DFT results

MACE-MPA-0 (machine-learned potential) run on NiV2HfSi4 in Pm, no. 6 finished: lowest q = 0 optical phonon frequency ν_opt (minus sign if imaginary) = 93.65 cm-1